Calculated properties

Task: estimate the r2SCAN ΔSCF on r2SCAN+rVV10 geometries result for a Si atom (in Cl3Si; bonded to 3 Cl, and to Ir of the surface) of reacted Si2Cl6 (split into Cl2Si (on Ir), Cl3Si (on Ir) and Cl (on Ir)) on adsorbate-free Ir (111) facet (coverage 0.98 per nm²) (remark: its lab check passed, but had no case like this; other products may be lower).
Answer: Si 2p3/2 core-level binding energy (CLBE, Fermi-level reference, aligned to one measured peak) 101.37 eV

Task: estimate the r2SCAN with a full core hole result for an O atom (neighbours Ga at 1.91 Å (which has 4 O), In at 2.14 Å (5 O), In at 2.14 Å (5 O); 2.58 Å from the defect) at an O vacancy (charge +2; the missing O was bonded to 3 In; nearest metals In at 2.1 Å, In at 2.2 Å, In at 2.6 Å, In at 2.7 Å and Zn at 3.6 Å) in amorphous mixed oxide of indium, gallium and zinc in the atomic proportions 3:1:2 (remark: such values missed their lab check; a learned potential made the glass).
Answer: chemical shift of the O K absorption edge onset vs. the same atom with the defect absent -0.09 eV and defect-induced shift of the same atom's O K-edge absorption centroid -0.16 eV

Task: estimate the PBEsol ΔSCF on r2SCAN+rVV10 geometries result for a surface O atom (bonded to 4 Zr; 2.6 Å below the surface's top heavy atom; one of 4 alike) of bare, unpassivated (001) surface of the monoclinic polymorph of ZrO₂ (remark: its lab check passed, but had no case like this; the surface is metastable, as it has a lower form).
Answer: O 1s ionization potential (IP, relative to vacuum, aligned to one experimental line) 535.91 eV and O 1s binding energy shift relative to the substrate peak 0.10 eV

Q: What does optB88-vdW//rev-vdW-DF2 give for adsorbed HI splitting into H* and I* on Si-terminated MnP-type RhSi(011) (cell axes ordered b < a < c) (remark: not checked against measurements)?
A: The reaction energy with each species adsorbed separately is -1.28 eV.